rock-salt TlBr(110) slab, 18.6 Å film; PW91 (remark: doubtful: it includes the strain energy of another functional's geometry); surface energy γ: 0.1 J m⁻²
Si7C (P-43m); LAK; near-Fermi-level density of states (DOS, window half-width ≈ 0.4 eV): 0.024 states/eV per atom
Ca3S2Se (P-6m2); PBEsol; compression modulus: 57 GPa
In5P4As(100) slab (I-4m2), 6.4 Å film; PBE; computed minimum direct band gap: 1.048 eV
TiCrSb2, thin (10-10)-oriented layer, about 14 Å thick, with P for the outermost Sb; PBEsol; near-Fermi-level density of states (DOS, window half-width ≈ 0.2 eV): 0.632 states/eV per atom; near-E_F spin polarization: 13.06 %; highest spin magnetic moment among all atomic sites: 2.518 μB
CdZnS2(11-20) slab (P3m1), 5.9 Å film; revPBE; electron affinity χ: 3.6 eV
GeSi9 (Cm); PBE; computed largest spacing between adjacent energy levels near the Fermi level: 0.535 eV; computed energy gap between occupied and unoccupied states: 0.535 eV
ZnSiCS (R3m); PBEsol; min. optical phonon freq. at Γ (imag. as negative): 119.6 cm⁻¹